Calculated properties

Task: estimate the DFT (r2SCAN) result for a Nb4SnC2S(11-20) slab (space group P-6m2) (8.1 Å thick layer).
Answer: work function Φ 3.91 eV